formula  symmetry  case  method  remark  result
GeS2  P42/nmc  S vacancy, in the growth that favours it most  r2SCAN+rVV10 with HSE06 band edges  -  formation energy E$_f$ of the defect with charge 0 for a Fermi level at the top of the valence band 0.95 eV; formation energy E$_f$ of the defect with charge -1 for a Fermi level at the top of the valence band 2.52 eV; formation energy E$_f$ of the defect with charge -2 for a Fermi level at the top of the valence band 4.79 eV
triclinic AlGa$_3$O$_6$  P$\bar{1}$, triclinic  $\mathrm{Cl_{O}}$, Wyckoff 2i, x = 0.23, y = 0.33, z = 0.39, growth conditions giving the defect its lowest formation energy  r2SCAN with HSE06 band edges  -  formation energy E$_f$ of the defect with charge +1 for a Fermi level at the top of the valence band -1.61 eV; formation energy E$_f$ of the defect with charge 0 for a Fermi level at the top of the valence band 2.98 eV
orthorhombic AlLaO$_3$  Cmcm, orthorhombic  $\mathrm{V_{O}}$, at (0, 0.31, 0.09), Wyckoff 8f, defect E$_{form}$ minimized over allowed chemical potentials  r2SCAN with HSE06 band edges  -  formation energy E$_f$ of the defect with charge +2 for a Fermi level at the top of the valence band -5.51 eV; formation energy E$_f$ of the defect with charge +1 for a Fermi level at the top of the valence band -2.83 eV; formation energy E$_f$ of the defect with charge 0 for a Fermi level at the top of the valence band 0.98 eV; formation energy E$_f$ of the defect with charge -1 for a Fermi level at the top of the valence band 6.67 eV; formation energy E$_f$ of the defect with charge -2 for a Fermi level at the top of the valence band 12.70 eV
rhombohedral AlGaO$_3$  R32, rhombohedral  $\mathrm{Cl_{O}}$, Wyckoff position 9d at (0.32, 0, 0), chemical potential limit that minimizes the defect formation energy  r2SCAN with HSE06 band edges  further charges may be stable  formation energy E$_f$ of the defect with charge +1 for a Fermi level at the top of the valence band -0.21 eV
skippenite (Bi$_2$Se$_2$Te)  -  $\mathrm{Pb_{Bi}}$, in the growth environment that most promotes this defect  r2SCAN+rVV10 with HSE06 band edges  -  formation energy E$_f$ of the defect with charge 0 for a Fermi level at the top of the valence band 0.72 eV; formation energy E$_f$ of the defect with charge -1 for a Fermi level at the top of the valence band 0.72 eV
monoclinic Bi$_2$O$_7$Ti$_2$  C2/m, monoclinic  $\mathrm{Bi_{Ti}}$, in the growth environment that most promotes this defect  r2SCAN with HSE06 band edges  further charges may be stable  formation energy E$_f$ of the defect with charge +1 for a Fermi level at the top of the valence band 0.69 eV; formation energy E$_f$ of the defect with charge -1 for a Fermi level at the top of the valence band 2.62 eV
orthorhombic GeSe$_4$Sr$_2$  Ama2, orthorhombic  $\mathrm{V_{Sr}}$, Wyckoff site 4b, x = 0.25, y = 0.19, z = 0.45, growth conditions minimizing the defect formation energy  r2SCAN+rVV10 with HSE06 band edges  further charges may be stable  formation energy E$_f$ of the defect with charge +2 for a Fermi level at the top of the valence band 0.85 eV; formation energy E$_f$ of the defect with charge 0 for a Fermi level at the top of the valence band 1.94 eV; formation energy E$_f$ of the defect with charge -1 for a Fermi level at the top of the valence band 2.50 eV; formation energy E$_f$ of the defect with charge -2 for a Fermi level at the top of the valence band 3.49 eV
B-O$_5$Ta$_2$  -  $\mathrm{Au_{i}}$, in the growth environment that most promotes this defect  r2SCAN with HSE06 band edges  further charges may be stable  formation energy E$_f$ of the defect with charge +4 for a Fermi level at the top of the valence band -4.08 eV; formation energy E$_f$ of the defect with charge +3 for a Fermi level at the top of the valence band -2.83 eV; formation energy E$_f$ of the defect with charge +2 for a Fermi level at the top of the valence band -0.83 eV; formation energy E$_f$ of the defect with charge +1 for a Fermi level at the top of the valence band 0.67 eV